Simulation summary

amorphous Al2O3 with 7.2 OH per nm², reaction [C5H7O2]* + MoCl5 → Cl* + [C5H7O2]MoCl4* at a full inhibitor layer of acetylacetone (enol) (bound by Hacac + OH* → C5H7O2* + H2O; 3.6 per nm²), less one molecule per cell,, 1.11 nm² cell, gas at 10 Pa by transition-state theory on HSE06-D3(BJ)//r2SCAN+rVV10 (remark: not checked against measurements; an unconfirmed saddle; its electronic state is in doubt; one patch of a glass that a learned potential made; the product can fall back, so it assumes a further step that takes 1 s; the slab has a lower form; with estimated vibrations) => log10 of the net rate per site in s⁻¹, ignoring competing reactions (250 °C) -15.9, log10 of the net rate per site in s⁻¹, ignoring competing reactions (400 °C) -15.8, log10 of the net rate per site in s⁻¹, ignoring competing reactions (550 °C) -15.7